DFT results

Formula	Symmetry	Functional	Result
Ag2IF·H2O	P21	r²SCAN+D4	mass density 5.68 g/cm³; energy relative to competing phases -23 meV atom⁻¹
Th3Pt4	R-3	r²SCAN	current spin polarization P (majority minus minority) 0.0 %; smallest principal value of the plasma frequency tensor 2.31 eV; ωp (maximum over directions) 3.50 eV; resistivity–MFP product 23.4 10⁻¹⁶ Ω m²; resistivity–mean free path product along the most favorable axis 15.8 10⁻¹⁶ Ω m²; resistivity scaling figure of merit ρ0 × λ (worst axis) 30.8 10⁻¹⁶ Ω m²
ordered Mg0.5Cd0.5Ag	Fm-3m	phonons alone in r²SCAN, at 300 K	electron MFP at 300 K from r²SCAN 21.9 nm
Cs2SiTe3	C2/m	r²SCAN	volume 46.1 A^3/atom
ordered Mg0.75Zn0.25O	Cmmm	r²SCAN	net magnetization 0.00 Bohr magnetons per atom
LiTiNiGa	F-43m	r²SCAN	optical dielectric constant 22.16
Sn3RuMoO4	R3m	PBE	E_form -1.13 eV per atom
Li4MnZr2Br12	P-31m	a learned potential, at 300 K with vibrations, on a structure that the potential relaxed and DFT didn't	volume at 300 K from a machine-learned potential including vibrational effects 25.64 A^3/atom
Ti2O3(OH)2·2H2O	C2/m	HSE06	calculated minimum direct energy gap 4.87 eV
Y2TcRu2Al	C2/m	PBEsol	volume 17.6 A^3/atom
BaCa3TiN4	I41/a	r²SCAN	E_form -1.28 eV per atom
Si2H	R-3m	a calculation of effective masses (r²SCAN on HSE06+D3's structure, without spin-orbit coupling)	minimum eigenvalue of the hole effective-mass tensor 0.42 m_0; hole effective mass in the heaviest direction 8.50 m_0; energy separation to the next band at the valence band maximum 0.00 eV; minimum interband spacing to the next-higher band over near-edge electron states 0.60 eV; minimum splitting between the top two valence bands near the VBM 0.00 eV